| Crystal | Space group | Case | Theory | Remark | Computed minimum direct energy gap [eV] | expt. |
|---|---|---|---|---|---|---|
| (010) AgScF4 surface | P2_1/c | 5.2 Å thick | HSE06 | - | 5.312 | - |
| Cd2OSe | I-42d | (110) surface, 5.9 Å film | r²SCAN | - | 1.432 | - |
| (101) CdS surface | P4_2/mnm | 10.7 Å thick | HSE06 | - | 2.603 | bulk CdS (greenockite, P63mc): band gap 2.4 eV |
| LiAlO2 | I41/amd | (110) surface, 9.6 Å film | PBEsol+D3(BJ) | - | 3.918 | - |
| CdAlSbSe | R3m | (11-20) surface, 6.5 Å film | HSE12s | - | 1.528 | - |
| (001) Sr2SiO4 surface | Fddd | 16.1 Å thick | HSE06 | - | 5.072 | - |
| (100) Bi2CdBa2 surface | Cmc2_1 | 7.5 Å thick | HSE06 | - | 0.708 | - |
| (100) GaIn2P2Sb surface | I-4m2 | 8.4 Å thick | HISS | - | 1.376 | - |
| K2CdSbH | P21/m | (100) surface, 21.2 Å film | PBEsol | - | 0.874 | - |
| HgTeSe2 | C2/m | freestanding sheet, N = 5 layers | GW (G0W0 from r²SCAN) | - | 1.295 | - |
| (11-20) InYSe3 surface | R3c | 10.6 Å thick | HSE06 | - | 2.053 | - |
| Sb2S3 | P2_1/c | - | LDA | - | 1.703 | Sb2S3 (Pnma): smallest direct gap 1.72 eV (single crystal, optical absorption) |
| (110) YSO surface | Cmce | 10.2 Å thick | SCAN+rVV10 | - | 2.324 | - |
| RbCaCl3 | R3c | (11-20) surface, 15.1 Å film | HSE06 | - | 6.164 | - |
| InLuI6 | C2 | - | LDA | - | 1.607 | - |
| HfMgO3 | R-3 | - | HSEsol | - | 6.660 | - |
| LiFeN | Pmn21 | - | HSE06 | doubtful | 0.909 | - |
| HfNAt | Pmmn | freestanding sheet, 1L nanosheet | HSE06+D3 | - | 2.019 | - |
| CdPbAsP | Cc | (010) surface, 12.9 Å film | PBEsol | - | 0.234 | - |
| RbBeCl3 | Cmc21 | (010) surface, 20.6 Å film | HSE06 | - | 6.393 | - |
| RhTeBr | P3m1 | freestanding sheet, N = 2 layers | r²SCAN | - | 1.142 | - |
| (11-20) Cd5S4Se surface | R-3m | 7.7 Å thick | vdW-DF | - | 0.308 | - |
| (100) AlInAsSb surface | Pmn2_1 | 19.5 Å thick | HSE06 | - | 1.530 | - |
| BaAuSbSe3 | P21/m | (010) surface, 6.1 Å film | HSE06 | - | 1.675 | - |
| (110) AuKC2 surface | P4/mmm | 6.0 Å thick | BEEF-vdW | - | 2.480 | - |
| Zn2BeSTe2 | P6_3mc | - | PBEsol+D3 | - | 0.442 | - |
| CsRb4Br5 | Immm | (100) surface, 9.8 Å film | HSE12s | - | 4.882 | - |
| (010) Zn5SeTe4 surface | Cm | 6.4 Å thick | r²SCAN | - | 2.259 | - |
| Ge6SiC | Cm | (010) surface, 9.4 Å film | optB88-vdW | doubtful: the gap is so narrow that the bands may be crossed or inverted | 0.188 | - |
| (11-20) Sn5STe4 surface | R-3m | 4.4 Å thick | LDA | - | 0.911 | - |
| CsOsNO3 | Pnma | (010) surface, 3.6 Å film | r²SCAN | - | 3.564 | - |
| (010) TiRb2Br4I2 surface | C2/m | 7.5 Å thick | N12-SX | - | 2.478 | - |